Calculated properties

crystal  symmetry  case  method  remark  result  measured
Ag2InGaSe4  I-4  (100) surface, 15.0 Å film  r2SCAN  -  conduction band minimum below the vacuum level 5.22 eV  -
GaAl2Sb3  P3m1  mercury on the aluminum site (site 1 of 2), substituted fraction x = 1/8  r2SCAN  -  energy of substitution 1.18 eV  -
Ga4Sb3P  P-43m  -  SCAN  doubtful: it includes the strain energy of another functional's geometry  E_f -0.17 eV atom⁻¹  -
cubic boron monophosphide  -  neutral boron self-interstitial, 54-site supercell  LDA  doubtful  total spin moment m_s of the cell 0.258 μB; highest spin magnetic moment among all atomic sites 0.011 μB  -
Be2YN2Br  P-6m2  -  PBEsol  doubtful  near-Fermi-level density of states (DOS, window half-width ≈ 0.4 eV) 0.211 states/eV per atom  -
BaPbTi2O6  I4mm  neutral interstitial lithium atom, 30-atom cell, μ_i = μ_i(pure element)  PBE  doubtful: it includes the strain energy of another functional's geometry  E_form 0.47 eV  -
spinel Sn3N4  Fd-3m  -  PBE  -  calculated maximum gap around the Fermi energy 0.210 eV; calculated electronic gap between occupied and empty levels 0.210 eV  band gap 1.55 eV (γ, spinel)
In2ScGaAl4O12  P1  -  HSE06  -  calculated band gap 4.12 eV  -